First-principles data

compound; symmetry; system; functional; remark; highest zone-center phonon [cm-1]; experiment
tetragonal RbK2ReO4; I-4, tetragonal; +1.6% (001) biaxial strain, out-of-plane dimension fixed; LC-ωPBE; without LO-TO splitting; 901; -
Pb2ZnI6; P-31m; on the lattice of Pb2CdI6; r²SCAN+D3(BJ); without LO-TO splitting; 123; -
tetragonal LiZnAsO4; I-4, tetragonal; with the lattice vectors of LiZnPO4; SevenNet-l3i5+D3(BJ) (machine-learned potential); without LO-TO splitting; 802; -
rhombohedral MgLu2CoO6; R-3, rhombohedral; -; SevenNet-l3i5 (machine-learned potential); without LO-TO splitting; 612; -
tetragonal Cd2SiTe4; I-42m, tetragonal; with the lattice vectors of Mg2SiTe4; r2SCAN; without LO-TO splitting; 364; -
CdHfO3; R-3; -; r2SCAN; without LO-TO splitting; 655; -
orthorhombic GeO2 (germania); Ibam, orthorhombic; at 6 gigapascals; PBEsol+D3(BJ); without LO-TO splitting; 808; GeO2 (rutile, P42/mnm) at ambient pressure: highest zone-centre phonon 870 cm⁻¹ (single crystal, B2g, Raman)
C15 TiCr2; -; (001)-plane biaxial strain: +3%; LDA; without LO-TO splitting; 421; -
monoclinic Zr2GeSi2; C2/c, monoclinic; -; PBEsol; without LO-TO splitting; 350; -
BaPb2SnTe4; P4/mmm; -; HSE06; without LO-TO splitting; 139; -
B6NP5; Pmm2; -; PET-OMat-S (machine-learned potential); without LO-TO splitting; 898; -
tetragonal AgIn2PSe2; I-4m2, tetragonal; (001)-plane biaxial strain: +0.5%; optPBE-vdW; without LO-TO splitting; 289; -
KLiHgS2; I-4m2; -; LDA; without LO-TO splitting; 356; -
fluorite-type PtSn2; Fm-3m; -1.2% biaxial strain in the (110) plane; r2SCAN; without LO-TO splitting; 149; -
In4N2PSb; P3m1; -3% biaxial strain in the (0001) plane; PBEsol; without LO-TO splitting; 488; -
D022 tantalum trialuminide; I4/mmm, tetragonal; -; LDA; without LO-TO splitting; 372; -